Calculated properties

Crystal & Symmetry & Theory & Remark & Net moment [μB/atom] \\
\hline
SmS$_{2}$ & No. 14 & r2SCAN+rVV10 & 4f moments left out & 0.00 \\
VCl$_{2}$·2H$_{2}$O & No. 63 & r2SCAN+rVV10 & - & 0.00 \\
FeMo$_{3}$O$_{6}$ & No. 7 & r2SCAN+U & the magnetic order is undecided & 0.00 \\
LaInS$_{3}$ & No. 62 & r2SCANh & - & 0.00 \\
MnPtF$_{6}$ & No. 148 & r2SCAN+rVV10 & - & 0.00 \\
RbCd2Bi2 & Pnma & DFT-LDA & - & 0.00 \\
Al$_{2}$TeSe$_{4}$ & No. 87 & r2SCAN+rVV10 & - & 0.00 \\
CdSbO$_{2}$F & No. 11 & r²SCAN & - & 0.00 \\
MnPO4·H2O & C2/c & r2SCAN+U & - & 0.00 \\
KHBPO$_{5}$ & No. 9 & r²SCAN & - & 0.00 \\
ScTcSi & Pnma & r²SCAN & - & 0.00 \\
Rb$_{4}$TeBr$_{2}$ & No. 139 & r²SCAN & - & 0.00 \\
Ba$_{2}$Lu$_{2}$O$_{4}$Te & No. 65 & GGA-PBE & - & 0.00 \\
LuAgAl & No. 62 & r²SCAN & - & 0.00 \\
LuCo$_{4}$B$_{4}$ & No. 137 & r²SCAN & - & 0.00 \\
ThZr$_{5}$Cd$_{2}$ & No. 123 & r2SCAN+rVV10 & - & 0.00 \\
Th$_{6}$InAlC$_{2}$ & No. 225 & r²SCAN & - & 0.00 \\
LiSrIrIn$_{4}$ & No. 123 & r²SCAN & - & 0.00 \\
LiCuSbO$_{4}$ & No. 13 & r²SCAN & - & 0.00 \\
MgNi$_{3}$O$_{6}$ & No. 146 & r2SCAN+U & - & 0.20 \\
Na$_{4}$SiO$_{4}$ & No. 63 & r²SCAN & - & 0.00 \\
BaFeGaO4 & P321 & r2SCAN+U & - & 0.00 \\
TlHgCl2 & I4/mmm & r2SCAN+rVV10 & - & 0.00 \\
H$_{3}$IO$_{2}$ & No. 1 & PBE+D3 & - & 0.00 \\
PbHgF$_{4}$ & No. 70 & optB86b-vdW & - & 0.00 \\
Y$_{4}$Pd$_{3}$Sb$_{4}$ & No. 215 & GGA-PBE & - & 0.00 \\
CoMn3Te4 & P-42m & r2SCAN+rVV10 & the magnetic order is undecided & 0.00 \\
Li3AlCrN4 & P-42m & r²SCAN & - & 0.00 \\
Tl$_{5}$V$_{2}$Cl$_{9}$ & No. 22 & r2SCAN+rVV10 & - & 0.00 \\
EuZnSn & No. 194 & r²SCAN & - & 2.34 \\
K2NiF4-type Rb$_{2}$MnF$_{4}$ & - & r2SCAN+U & - & 0.00 \\
ZnMn3CrS5 & C2 & r²SCAN & - & 0.00 \\